compound & space group & functional & result \\
\hline
monoclinic C₆H₄Br₂O₂S & Cc, no. 9 & r2SCAN+rVV10 & 3p-projected electron count per S site in the occupied bands 3.7; occupied S 3p band centre relative to the VBM -4.05 eV; 4p-projected electron count per Br site in the occupied bands 5.0; occupied Br 4p band centre relative to the VBM -3.27 eV \\
orthorhombic LiBC₂O₄F₂ & Cmcm, no. 63 & r²SCAN & 2p-projected electron count per F site in the occupied bands 5.5; occupied F 2p band centre relative to the VBM -3.85 eV \\